Sc2HfN2 in R-3m by HSE06 -> electronic density of states near the Fermi level (within about 0.4 eV) 0.422 states/eV per atom
Zr5Si3 in #69, gallium-on-silicon substitution (9-fold site), 1-in-12 replacement by r2SCAN+D3(BJ)-ATM+SOC -> electronic density of states near the Fermi level (within about 0.4 eV) 0.893 states/eV per atom
Ba2CuGa7 in Cmm2, Sn substituting for Ga (site 1 of 5), 1 in 21 by r2SCAN (remark: doubtful) -> electronic density of states near the Fermi level (within about 0.4 eV) 0.322 states/eV per atom
Y3Zr3TaN8 in #166 by r2SCAN -> electronic density of states near the Fermi level (within about 0.4 eV) 0.157 states/eV per atom
HfTi2Ga2 in #127, mercury-on-gallium substitution, Hg doping level: 12.5% by r2SCAN+SOC (remark: doubtful: the cells may differ in a second way, such as a distortion that only some of them made, so their differences needn't come from the stated change) -> electronic density of states near the Fermi level (within about 0.4 eV) 0.962 states/eV per atom
Sc2Zn3Al in #194 by LDA -> electronic density of states near the Fermi level (within about 0.4 eV) 0.800 states/eV per atom
Ba5Rh2Au in #69 by r2SCAN+SOC -> electronic density of states near the Fermi level (within about 0.4 eV) 0.640 states/eV per atom
La2Ru3Ni in #166, neutral missing nickel atom, 24-atom supercell by r2SCAN+rVV10 -> electronic density of states near the Fermi level (within about 0.4 eV) 0.843 states/eV per atom